| compound | case | method | remark | result |
|---|---|---|---|---|
| clean Cu(111) surface | reaction Zr(NMe2)4 → C8H23N4Zr* + H* (by C-H scission; Zr(NMe2)4 = tetrakis(dimethylamido)zirconium) at a full inhibitor layer of acetic acid (bound by AcOH → C2H3O2* + ½ H2; 6.7 per nm²), surface cell area 1.48 nm² | optB88-vdW//r2SCAN+rVV10 | not checked against measurements; the inhibitors move aside, over an unknown barrier | reaction energy with the products still adsorbed, referenced to the separated reactants -0.44 eV |
| amorphous MoO3 with 4.1 × 10¹⁴ OH/cm² (model of Mo native oxide) | reaction SiMe3(NMe2) → SiMe3* + NMe2* (SiMe3(NMe2) = (dimethylamino)trimethylsilane), surface cell area 1.46 nm² | r2SCAN+rVV10 | not checked against measurements; one patch of a glass that a learned potential made | reaction energy with the products still adsorbed, referenced to the separated reactants -1.36 eV |
| the reaction SiH* → H* + Si* on Ru(10-15) | - | optB88-vdW//rev-vdW-DF2 | not checked against measurements | ΔE_rxn (species adsorbed separately) -0.43 eV |
| fluorine-modified bixbyite In2O3(111) with bridging fluorine at an areal density of 3.4 atoms/nm² | etch step *InF + *O + HF(g) + H2O(g) → *InF-F + *O-H + H2O(g) (HF splitting its H-F bond over InF and O, with H2O as the proton's relay), at a site with one In that starts bonded to O at 2.15, O at 2.16, O at 2.20, O at 2.25, O at 2.27 and F at 2.28 Å, 1.78 nm² cell | r2SCAN+rVV10 | not checked against measurements; other bonds change too; the path is probably at a poor site; the product isn't quite the equation's | energy of reaction for infinitely separated reactants and products -1.19 eV; ΔE_rxn from isolated reactants to adsorbed products (before desorption) -1.70 eV; desorption energy of the gas-phase product 0.52 eV |
| elementary step Mo(CO)4* + * → Mo(CO)3* + CO* on Mo(321) | - | r2SCAN+rVV10//rev-vdW-DF2 | this method puts whole depositions too far uphill | ΔE_rxn (species adsorbed separately) -0.65 eV |
| clean W(110) surface | reaction HfCl4 → HfCl3* + Cl* at a full inhibitor layer of trichloro(propyl)silane (bound by Si(nPr)Cl3 → SiC3H7* + 3 Cl*; 1.3 per nm²), surface cell area 1.48 nm² | rev-vdW-DF2//r2SCAN+rVV10 | not checked against measurements; the inhibitors move aside, over an unknown barrier | reaction energy with the products still adsorbed, referenced to the separated reactants -1.98 eV |
| the reaction C2H5* → C2H4* + H* on Al-terminated θ-CuAl2(001) | - | optB88-vdW//rev-vdW-DF2 | not checked against measurements | ΔE_rxn (species adsorbed separately) 0.17 eV |
| H abstraction from adsorbed SiH3OC(CH3)(CHC(CH3)(O)), giving SiH2OC(CH3)(CHC(CH3)(O))* + H*, on Co/Si-terminated CoSi2(110) | - | r2SCAN+rVV10//rev-vdW-DF2 | not checked against measurements; a lower, chelated state may have been missed | ΔE_rxn (species adsorbed separately) -1.49 eV |
| elementary step cyclo[C(C)CHCHCHCH]* + O* -> cyclo[C(C)CCHCHCH]* + OH* on the Ir(111) surface | - | RPBE//rev-vdW-DF2 | not checked against measurements | ΔE_rxn (species adsorbed separately) 0.37 eV |
| surface reaction SiF2I* → SiF2* + I* on the Si-terminated IrSi(011) surface (axes b < a < c) | - | rev-vdW-DF2 | not checked against measurements | ΔE_rxn (species adsorbed separately) -0.55 eV |
| fragmentation of adsorbed SiHN(CH3)2 into N(CH3)2 and SiH adspecies on Si-terminated Mo5Si3(110) | - | optB88-vdW//rev-vdW-DF2 | not checked against measurements | ΔE_rxn (species adsorbed separately) -0.33 eV |
| otherwise H-passivated Si(001)-2×1 surface with non-rebonded SB steps | reaction Br* + H* → HBr(g) (recombinative desorption) at two neighbouring atoms of a step's edge (Ge-Br and Ge-H), 4.73 nm² supercell | RPBE//r2SCAN+rVV10 | not checked against measurements; a state with two lone dangling bonds may have a lower, spin-polarized form | pre-desorption reaction energy (to adsorbed products) 1.88 eV |
| the reaction MoO* → Mo* + O* on Si-terminated tetragonal MoSi2(112) | - | RPBE//rev-vdW-DF2 | this method puts whole depositions too far uphill | ΔE_rxn (species adsorbed separately) 0.57 eV |
| the reaction H2O* + O* → 2 OH* on Si-terminated NiSi2(111) | - | rev-vdW-DF2 | not checked against measurements | ΔE_rxn (species adsorbed separately) -1.94 eV |
| surface decomposition of CH3C(CH2)CH3* to CH3C(CH2)CH2* + H* on the Si termination of tetragonal-phase WSi2(112) | - | RPBE//rev-vdW-DF2 | not checked against measurements | ΔE_rxn (species adsorbed separately) -0.33 eV |
| Rh(211): cyclo[C(CH3)CH2CH2CH2CH2]* → cyclo[C(CH3)CH2CH2CH2CH]* + H* | - | rev-vdW-DF2 | not checked against measurements | ΔE_rxn (species adsorbed separately) -0.68 eV |
| bare (100) face of TiN | reaction Ru(EtCp)(dmpd) → Ru(EtCp)* + dmpd* (Ru(EtCp)(dmpd) = (2,4-dimethylpentadienyl)(ethylcyclopentadienyl)ruthenium), surface cell area 1.16 nm² | RPBE//r2SCAN+rVV10 | not checked against measurements | reaction energy from the separated reactants to the adsorbed products, with the surface annealed 1.63 eV |
| amorphous SiO2 with 4.1 OH per nm² | reaction Ru(tmm)(CO)3 → Ru(tmm)(CO)2* + CO (Ru(tmm)(CO)3 = tricarbonyl(trimethylenemethane)ruthenium) at a full inhibitor layer of acetic acid (bound by AcOH + OH* → C2H3O2* + H2O; 3.4 per nm²), 1.45 nm² cell | optB88-vdW//r2SCAN+rVV10 | not checked against measurements; one patch of a glass that a learned potential made; the slab has a lower form | reaction energy with the products still adsorbed, referenced to the separated reactants 0.61 eV; reaction energy including product desorption, relative to the separated reactants 0.98 eV |
| the reaction Sc(CH3NCH2)(N(CH3)2)2* → Sc(N(CH3)2)2* + CH3NCH2* on Al/Sc-terminated Al3Sc(111) | - | r2SCAN+rVV10//rev-vdW-DF2 | this method puts whole depositions too far uphill | ΔE_rxn (species adsorbed separately) -0.31 eV |
| a-Ta2O5 (4.7 OH/nm²) | reaction O-H* + HfCp2Me2 → O-Hf(C5H5)2Me* + CH4 (HfCp2Me2 = bis(cyclopentadienyl)dimethylhafnium), surface cell area 1.27 nm² | ωB97M-V//r2SCAN+rVV10 | not checked against measurements; one patch of a glass that a learned potential made; the slab has a lower form | reaction energy with the products still adsorbed, referenced to the separated reactants -3.24 eV; reaction energy including product desorption, relative to the separated reactants -2.99 eV; desorption energy of the gaseous by-product 0.25 eV |
| Ti(C2H5)F3* → TiF3* + C2H5* on the Al-terminated γ-TiAl (110) surface | - | r2SCAN+rVV10//rev-vdW-DF2 | this method puts whole depositions too far uphill; the energy of spin polarization is rev-vdW-DF2's; the slab's lower magnetic state isn't used | ΔE_rxn (species adsorbed separately) 0.86 eV |
| the reaction TiI4* + AlCl2* → AlCl2I* + TiI3* on Al-terminated Al3Ti(110) | - | optB88-vdW//rev-vdW-DF2 | this method puts whole depositions too far uphill | ΔE_rxn (species adsorbed separately) -0.16 eV |
| Ge(100)-2×1 covered by OH and H (one each per dimer), same-side OH arrangement along the dimer row | reaction O-H* + Hf(NEtMe)4 → O-Hf(NEtMe)3* + HNEtMe (first ligand exchange), 1.28 nm² supercell | r2SCAN+rVV10 | not checked against measurements | E_rxn (separated products vs. separated reactants) -1.63 eV; ΔE_rxn from the separated reactants to the separated products, at the most favourable site found -1.68 eV; energy of reaction from isolated reactants to adsorbed products, before any product desorbs -2.33 eV; desorption energy of the gaseous product 0.70 eV |
| the reaction Ni(CH2CHCH2)2* → Ni(CH2CHCH2)* + CH2CHCH2* on Ni(111) | - | r2SCAN+rVV10//rev-vdW-DF2 | this method puts whole depositions too far uphill | ΔE_rxn (species adsorbed separately) -0.11 eV |